orthorhombic MgCd3Se3Te (space group Amm2, orthorhombic) | PET-OMat-S (machine-learned potential) | bulk modulus K: 42 GPa
BaHfNb2O8 (space group P-3m1) | CHGNet 0.3.0 (machine-learned potential) | bulk modulus K: 43 GPa
orthorhombic AgZn5 (space group Cmmm, orthorhombic) | SOGGA | bulk modulus K: 101 GPa
tetragonal ordered Sr2Zn0.5Cd0.5 (space group P4/nmm, tetragonal) | PET-MAD-S 1.6 (machine-learned potential) | bulk modulus K: 17 GPa
rhombohedral BaCuZn2 (space group R-3m, rhombohedral) | MACE-MPA-0 (machine-learned potential) | bulk modulus K: 41 GPa
rhombohedral B2AsBi (space group R3m, rhombohedral) | DFT-r2SCAN | bulk modulus K: 102 GPa
orthorhombic NbMo6Cr (space group Cmmm, orthorhombic) | SevenNet-0 (machine-learned potential) | bulk modulus K: 231 GPa
YOI (space group R-3m) | HSE06+D3 | bulk modulus K: 30 GPa
TlPtAsO6 (space group P312) | MACE-MPA-0 (machine-learned potential) | bulk modulus K: 101 GPa
SrMnSO6 (space group P312) | DFT-PBEsol | bulk modulus K: 129 GPa
monoclinic Rb3KCu2Sb2 (space group Pm, monoclinic) | PET-MAD-S 1.6+D3(BJ) (machine-learned potential) (remark: doubtful: it relaxed to a cell whose proportions differ from the given one's by over 8%) | bulk modulus K: 19 GPa
tetragonal Ti2Ir2Co2CdGa (space group P-4m2, tetragonal) | PET-OMat-S (machine-learned potential) | bulk modulus K: 188 GPa
tetragonal Ti2Nb3Ru5 (space group P4/mmm, tetragonal) | DFT-r2SCAN | bulk modulus K: 241 GPa
Zr4V4SiGe3 (space group Pm) | DFT-PBEsol | bulk modulus K: 162 GPa
hexagonal Mg6CuGa2 (space group P-62m, hexagonal) | SevenNet-l3i5 (machine-learned potential) | bulk modulus K: 47 GPa
trigonal Pt2TeSe6 (space group P-31m, trigonal) | DFT-PBEsol (remark: doubtful: differences from other cells or methods may come from unequal k-meshes, smearings or other settings) | bulk modulus K: 58 GPa
tetragonal Hf4NiAs (space group P4/mcc, tetragonal) | SevenNet-0 (machine-learned potential) | bulk modulus K: 142 GPa
hexagonal YB2 (space group P6/mmm, hexagonal), using the NpB2 cell parameters | PET-OMat-S (machine-learned potential) | bulk modulus K: 199 GPa
orthorhombic Cu3InSb2 (space group Cmcm, orthorhombic) | PET-OMAD-S (machine-learned potential) | bulk modulus K: 84 GPa
cubic TiCu4Cd (space group F-43m, cubic) | DFT-PBEsol | bulk modulus K: 148 GPa
orthorhombic CoB (space group Pnma, orthorhombic) | DFT-HSE06 | bulk modulus K: 343 GPa
tetragonal Sn4PbSe5 (space group I4/m, tetragonal) | PET-OMat-S (machine-learned potential) | bulk modulus K: 46 GPa
tetragonal TiCr2Ag9 (space group P4/mmm, tetragonal) | DFT-PBEsol | bulk modulus K: 113 GPa
trigonal ordered Sr0.25Ba0.75Au (space group P3m1, trigonal), using the SrCa3Au4 cell parameters | DFT-r2SCAN | bulk modulus K: 27 GPa
Rb3NbO8 (space group I-42m) | DFT-HSE06 | bulk modulus K: 29 GPa
tetragonal PbSe (space group I4/mmm, tetragonal) | rev-vdW-DF2 | bulk modulus K: 50 GPa [observed: PbSe (phase not stated): bulk modulus = 54.1 GPa (298 K, adiabatic)]
tetragonal VWFe2Co8 (space group P-4m2, tetragonal) | MACE-MPA-0 (machine-learned potential) | bulk modulus K: 234 GPa
orthorhombic PbHg2S2Se (space group Cmc21, orthorhombic) | PET-OMat-S (machine-learned potential) | bulk modulus K: 39 GPa
trigonal Fe2Al2Si (space group P-3m1, trigonal) | DFT-PBEsol | bulk modulus K: 170 GPa
CaCuAsF (space group P4/nmm) | PET-MAD-S 1.6 (machine-learned potential) | bulk modulus K: 72 GPa
trigonal V6CO2 (space group P-31m, trigonal) | DFT-PBEsol | bulk modulus K: 257 GPa
cubic Co3GaC (space group Pm-3m, cubic) | MACE-MPA-0 (machine-learned potential) | bulk modulus K: 210 GPa